{"compound": "β-Si3N4(0001) with 6.0 NH2 and 6.0 NH per nm²", "system": "N atom (in a molecule with no bond to the surface; bonded to 2 C and Mo; accepting an H bond from N; one of 2 alike) of intact adsorbed Mo(NtBu)2(NMe2)2, coverage 0.67 per nm²", "method": "HSE06 ΔSCF on r2SCAN+rVV10 geometries", "remark": "not checked against measurements", "N 1s CLS relative to N bonded to 2 C and one Mo in free bis(tert-butylimido)bis(dimethylamido)molybdenum [eV]": -0.57}
{"compound": "hydroxylated wurtzite ZnO(0001), with 5.6 bridging OH per nm²", "system": "N atom (in H3N2; bonded to 2 H and N, and to Zn of the surface; donating an H bond to O) of the adsorbed product of the step OH* + N2H4 → NHNH2* + H2O, coverage 0.92 per nm²", "method": "r2SCAN ΔSCF on r2SCAN+rVV10 geometries", "remark": "not checked against measurements; the slab has an unscreened polarization field; the product may have lower forms", "N 1s BE shift (reference: N attached to N and 2 H in N2H4 vapor) [eV]": -2.56, "N 1s BE shift due to initial-state effects (ref. N bound to 2 H and N in N2H4 vapour) [eV]": -0.18, "final-state contribution to the N 1s core-level shift relative to N bonded to 2 H and N in gas-phase N2H4 [eV]": -2.38}